formula	space group	method	n_∞	optical permittivity ε_opt	real part of the complex refractive index at 589 nm	long-wavelength birefringence	Δn(589 nm)	Abbe number (ν_d)
CsTl₂Mn₃Cl₉	R3̄m	r2SCAN+U+rVV10 shifted to the HSE06 gap	1.88	3.55	1.92	0.003	0.003	31